DFT results

Crystal & Space group & System & Method & Result \\
\hline
CdIn₄P₄S & R3m & - & HSE06 & calculated minimum direct band gap 1.25 eV; calculated E_g^SOC 1.21 eV; calculated density 4.70 g/cm^3; energy relative to the most stable decomposition products 10 meV/atom \\
chalcopyrite MgGeAs₂ & - & - & r2SCAN+rVV10 & ΔE_f -0.34 eV/atom \\
Ba₂Sc₂O₅ & Ima2 & face: (0 1 0) & a search for surface states (r2SCAN) & calculated total in-gap energy width of surface states 0.32 eV; calculated in-gap extent of occupied surface states above the bulk VBM 0.20 eV; calculated extent of unoccupied surface states into the band gap 0.12 eV \\
Sc₃MnC₄ & Immm & - & r2SCAN & calculated density 4.33 g/cm^3; energy relative to the most stable decomposition products -32 meV/atom; crystal binding energy relative to isolated atoms 6.27 eV/atom; Fermi-level density of states 0.25 per eV per atom \\
A15 V₃Ir & Pm3̄n & - & r2SCAN+rVV10 & calculated density 10.73 g/cm^3; energy relative to the most stable decomposition products -144 meV/atom; crystal binding energy relative to isolated atoms 6.16 eV/atom; Fermi-level density of states 0.45 per eV per atom \\
Er₂AlTe & Cmcm & temperature: 300 & r2SCAN & four-phonon scattering fraction for heat-carrying modes at 300 K from the Boltzmann transport equation with r2SCAN 9.3 %; Λ at κ_cum/κ_L = 0.5 (r2SCAN phonon BTE, 300 K) 38.2 nm \\
Fe₃Co₅ & Cmmm & compare: elements & LDA & V_LDA 10.45 Å³/atom; formation energy in the local density approximation 0.112 eV/atom; largest magnetic moment on any atom from DFT-LDA 2.55 μB \\
Ba₄ZrN₄ & P1̄ & neutral nitrogen monovacancy, N-rich & r2SCAN & formation enthalpy 2.48 eV \\
CoSn & P6/mmm & (0001) surface & RPBE & CO adsorption energy (RPBE) -2.13 eV; COOH adsorption energy (RPBE) -0.75 eV; DFT-RPBE adsorption energy of CO relative to that of COOH -1.38 eV \\
Zr₂NiAs₂(101̄4) surface & P6₃/mmc & spin-unpolarized & r2SCAN & WF 4.00 eV \\
MgIn₂O₄ & P4₁22 & atoms: as cut, against: water & G₀W₀@r2SCAN & calculated QP gap at the G0W0 level 3.64 eV \\
TaW₇ & Im3̄m & - & BEEF-vdW & calculated density 18.64 g/cm^3; energy relative to the most stable decomposition products 1 meV/atom; Fermi-level density of states 0.40 per eV per atom \\
GdCuGa₂ & Cmcm & - & r2SCAN & cell volume per atom 17.9 Å³/atom \\
Al₂MoO₆ & Pbcn & - & r2SCAN+U & cell volume per atom 9.4 Å³/atom \\
CeRh₂Au & P4/mmm & - & r2SCAN & magnetic moment per atom 0.00 μ_B/atom \\
AgCuAl2Te4 & I-4 & - & TASK & calculated offset of the lowest direct gap above the band gap from the TASK meta-GGA 0.00 eV \\